* chalcopyrite AgInSe2 (I-42d, tetragonal): DFT-r2SCAN density ρ 5.629 g/cm3, avg. NN distance rNN 2.621 angstrom, a-axis length 6.148 angstrom, unit-cell parameter c 11.88 angstrom, average of the 4 shortest interatomic distances from the In site 2.610 angstrom [experimental value: density = 5.81 g/cm³ (chalcopyrite, X-ray), a = 6.102, c = 11.69 Å (chalcopyrite, 298 K)]
* CO2 (P6422): DFT-PBEsol density ρ 3.009 g/cm3, avg. NN distance rNN 1.389 angstrom, a-axis length 4.258 angstrom, unit-cell parameter c 4.640 angstrom, average of the 4 shortest interatomic distances from the C site 1.389 angstrom [experimental value: CO2 (dry ice, Pa-3): density = 1560 kg/m³]
* cubic GeO3Ti: DFT-PBE density ρ 4.789 g/cm3, avg. NN distance rNN 2.101 angstrom, a-axis length 3.880 angstrom, average of the 12 shortest interatomic distances from the Ge site 2.744 angstrom
* LiNi2Tl (P63/mmc, hexagonal): DFT-PBEsol density ρ 9.653 g/cm3, avg. NN distance rNN 2.462 angstrom, a-axis length 4.171 angstrom, unit-cell parameter c 7.506 angstrom, average of the 11 shortest interatomic distances from the Ni site 2.620 angstrom